DFT results

With PBE0-D3(BJ) on r2SCAN+rVV10 geometries, we obtain for the reaction Si-CH3 + NH3 → Si-NH2 + CH4 of one molecule with one Si-CH3 bond in low-k organosilicate glass (SiCOH) with a 2:3 CH3:Si ratio (Si₂₇C₁₈O₄₅H₅₄ supercell) (attack on Si bonded to 3 O and 1 C, cleaving one 1.83 Å bond to C that carries 3 H and 1 Si, at 110°, 110° and 113° to that bond, site chosen for low TS energy) (remark: barely checked against measurements; the glass is a bond-switching model; probably about 0.2 eV too low, to judge by coupled cluster on molecules) a transition-state energy (relative to the free gas and the empty glass) of 1.87 eV and an activation barrier (from the molecule's lowest state beside the bond) of 1.52 eV.